Computed values

According to r²SCAN+D3(BJ), ordered LiMgIn0.5Ga0.5O3 [C2, monoclinic] (remark: doubtful: it includes the strain energy of another functional's geometry) has a formation energy referenced to the Imm2 phases of LiMgInO3 and LiMgGaO3 of 10.34 meV/atom.